Computed values

formula & space group & system & method & remark & result \\
\hline
BaMgCu & P4/nmm & (101) surface, 7.8 Å film & vdW-DF-C09 & - & DOS near E$_{F}$ (about ±0.2 eV) 0.672 states/eV per atom \\
(0 0 1)-oriented tetragonal TiNi$_{4}$P$_{2}$ surface & P4$_{2}$/mnm, tetragonal & film thickness 7.0 Å & DFT (PBEsol) & - & DOS near E$_{F}$ (about ±0.2 eV) 0.847 states/eV per atom \\
(1 1 0)-oriented tetragonal CrCo$_{5}$Al$_{4}$ surface & P4/mmm, tetragonal & film thickness 6.0 Å & DFT (r2SCAN) & - & DOS near E$_{F}$ (about ±0.2 eV) 0.581 states/eV per atom; near-E$_{F}$ spin polarization 11.11 %; highest spin moment of any atom 2.481 μB \\
(1 1 0)-oriented tetragonal MnFe$_{2}$Pt$_{2}$Ni surface & P4/mmm, tetragonal & film thickness 7.6 Å & vdW-DF2 & not the ground state & DOS near E$_{F}$ (about ±0.2 eV) 0.857 states/eV per atom; near-E$_{F}$ spin polarization -54.64 %; highest spin moment of any atom 4.263 μB \\
(11$\bar{2}$0)-oriented hexagonal VFeSb surface & P6$_{3}$/mmc, hexagonal & film thickness 8.7 Å & BEEF-vdW & doubtful & DOS near E$_{F}$ (about ±0.2 eV) 0.965 states/eV per atom; near-E$_{F}$ spin polarization 17.11 %; highest spin moment of any atom 2.137 μB \\
Sc$_{2}$GaSn$_{3}$ & - & (001) surface slab, ≈8-Å-thick layer with the outermost Sn substituted by Zn, indices in the ordered crystal's lattice basis & hybrid DFT (HSE06) & doubtful & DOS near E$_{F}$ (about ±0.2 eV) 0.709 states/eV per atom \\
(11$\bar{2}$0)-oriented hexagonal ordered ZrSb$_{0.5}$P$_{0.5}$ surface & P6$_{3}$/mmc, hexagonal & film thickness 5.7 Å & BEEF-vdW & doubtful & DOS near E$_{F}$ (about ±0.2 eV) 0.271 states/eV per atom \\
(1 1 0)-oriented tetragonal V$_{2}$In surface & I4/mmm, tetragonal & film thickness 4.5 Å & DFT (r2SCAN) & - & DOS near E$_{F}$ (about ±0.2 eV) 1.077 states/eV per atom \\